Calculated properties

## ZrNb2B6 (zirconium niobium boride) (R-3m, no. 166)
DFT (PBE) results
E_form: -0.83 eV/atom